{"formula": "intermetallic MgTiCuIn", "sg": "P4mm", "case": "(1 1 0) slab, 8.5 Å thick film", "xc": "DFT (PBEsol)", "density of states N(E) averaged over approximately E_F ± 0.2 eV [states/eV per atom]": 0.937}
{"formula": "Ni3Cu2Al5", "sg": "Cmmm", "xc": "DFT (r2SCAN)", "density of states N(E) averaged over approximately E_F ± 0.2 eV [states/eV per atom]": 0.249}
{"formula": "Ti6AuGa5", "sg": "Immm", "case": "(001) surface, 11.8 Å film", "xc": "DFT-LDA", "density of states N(E) averaged over approximately E_F ± 0.2 eV [states/eV per atom]": 0.965}
{"formula": "intermetallic MgZrZn2", "sg": "Fm-3m", "case": "(1 1 0) slab, 20.7 Å thick film", "xc": "hybrid DFT (HSE06)", "density of states N(E) averaged over approximately E_F ± 0.2 eV [states/eV per atom]": 0.322}
{"formula": "epsilon-Ti2N", "sg": "P42/mnm", "xc": "hybrid DFT (HSE06)", "density of states N(E) averaged over approximately E_F ± 0.2 eV [states/eV per atom]": 0.356}
{"formula": "ScAsTe", "sg": "P4/nmm", "case": "(1 0 0) slab, 9.7 Å thick film", "xc": "r2SCAN+SOC", "density of states N(E) averaged over approximately E_F ± 0.2 eV [states/eV per atom]": 0.435}
{"formula": "rock salt InAs", "sg": "Fm-3m", "case": "(1 1 0) slab, 16.0 Å thick film", "xc": "v2-sregTM", "density of states N(E) averaged over approximately E_F ± 0.2 eV [states/eV per atom]": 0.551}
{"formula": "intermetallic Hf2Ni4ZnAl", "sg": "P-3m1", "xc": "DFT (PBEsol)", "density of states N(E) averaged over approximately E_F ± 0.2 eV [states/eV per atom]": 0.654, "modulus of rigidity (Hill average) [GPa]": 64.37, "E_VRH [GPa]": 171.4, "elastic stiffness constant C11 [GPa]": 258.8, "elastic stiffness constant C12 [GPa]": 134.1, "elastic stiffness constant C13 [GPa]": 117.5}
{"formula": "Pd6Sb2P", "sg": "P-62m", "case": "(10-10) slab, 18.0 Å thick film", "xc": "DFT (PBEsol)", "density of states N(E) averaged over approximately E_F ± 0.2 eV [states/eV per atom]": 0.455}
{"formula": "Sc2SbSe", "sg": "Pnma", "case": "(0 0 1) slab, 13.4 Å thick film", "xc": "optB88-vdW", "density of states N(E) averaged over approximately E_F ± 0.2 eV [states/eV per atom]": 0.884}
{"formula": "AgCrTe2", "sg": "R-3m", "case": "(11-20) surface, 5.9 Å film", "xc": "DFT (PBEsol)", "density of states N(E) averaged over approximately E_F ± 0.2 eV [states/eV per atom]": 0.290, "spin polarization ratio near the Fermi energy [%]": 95.58, "maximum atom-resolved spin moment [μB]": 3.283}
{"formula": "CeSbTe", "sg": "P4/nmm", "case": "(0 0 1) slab, 9.0 Å thick film", "xc": "DFT (PBEsol)", "density of states N(E) averaged over approximately E_F ± 0.2 eV [states/eV per atom]": 3.239, "spin polarization ratio near the Fermi energy [%]": 88.93, "maximum atom-resolved spin moment [μB]": 0.646}
{"formula": "intermetallic Fe6CoPt2Ni", "sg": "P4mm", "case": "(1 1 0) slab, 3.8 Å thick film", "xc": "DFT (PBEsol)", "density of states N(E) averaged over approximately E_F ± 0.2 eV [states/eV per atom]": 0.942, "spin polarization ratio near the Fermi energy [%]": -58.56, "maximum atom-resolved spin moment [μB]": 3.117}
{"formula": "intermetallic Pd3AgCu2", "sg": "P-3m1", "xc": "DFT-LDA", "density of states N(E) averaged over approximately E_F ± 0.2 eV [states/eV per atom]": 0.480}
{"formula": "Sc3Cu4Si2 (scandium copper silicide)", "sg": "P-62m", "case": "(10-10) slab, 5.5 Å thick film", "xc": "DFT (r2SCAN)", "density of states N(E) averaged over approximately E_F ± 0.2 eV [states/eV per atom]": 0.707}
{"formula": "intermetallic RhPd4Ni4", "case": "(100) slab, about 8 Å thick, orientation given in the ordered crystal's axes, with cobalt in place of the outermost nickel", "xc": "BEEF-vdW", "remark": "doubtful: the average over energy may be far from the value at the Fermi level itself, and can even change the other way", "density of states N(E) averaged over approximately E_F ± 0.2 eV [states/eV per atom]": 1.195}
{"formula": "TiNiSi2 (titanium nickel silicide)", "sg": "P4/nmm", "case": "(1 0 1) slab, 9.8 Å thick film", "xc": "DFT-LDA", "density of states N(E) averaged over approximately E_F ± 0.2 eV [states/eV per atom]": 0.711}
{"formula": "AuAg3", "sg": "C2/m", "case": "(010) surface, 8.6 Å film", "xc": "DFT (PBEsol)", "density of states N(E) averaged over approximately E_F ± 0.2 eV [states/eV per atom]": 0.307}
{"formula": "WPtNi", "sg": "I4mm", "xc": "DFT (PBEsol)", "density of states N(E) averaged over approximately E_F ± 0.2 eV [states/eV per atom]": 0.860, "average v_F [10⁵ m/s]": 3.861}
{"formula": "Ta2MoGa", "sg": "P4/mmm", "xc": "hybrid DFT (HSE06)", "density of states N(E) averaged over approximately E_F ± 0.2 eV [states/eV per atom]": 0.443, "average v_F [10⁵ m/s]": 4.362}
{"formula": "intermetallic WRh5", "sg": "P-62m", "xc": "DFT (r2SCAN)", "density of states N(E) averaged over approximately E_F ± 0.2 eV [states/eV per atom]": 1.013}
{"formula": "Co4Pt3Ni", "sg": "Immm", "xc": "DFT (r2SCAN)", "density of states N(E) averaged over approximately E_F ± 0.2 eV [states/eV per atom]": 0.723, "spin polarization ratio near the Fermi energy [%]": -70.05, "maximum atom-resolved spin moment [μB]": 2.109}
{"formula": "Ir2PdSi2 (iridium palladium silicide)", "sg": "P4/mbm", "xc": "DFT-LDA", "density of states N(E) averaged over approximately E_F ± 0.2 eV [states/eV per atom]": 0.339}
{"formula": "intermetallic Mg5Bi", "sg": "R32", "case": "(10-10) slab, 8.0 Å thick film", "xc": "r2SCAN+D3(BJ)-ATM", "density of states N(E) averaged over approximately E_F ± 0.2 eV [states/eV per atom]": 0.403}